Calculated properties

crystal  space group  theory  magnetization M [μB/atom]
Na2O2  P-62m  DFT-r2SCAN  0.00